First-principles data

ZrSiO4 (P4/nbm), +4.5% shear strain between [100] and [001] / PBE (remark: doubtful) / electron effective mass: 2.09 m_e
BaB2ZrO6 (R-3, no. 148), -3% biaxial (0001) strain at constant perpendicular cell length / PW91 (remark: doubtful) / electron effective mass: 2.01 m_e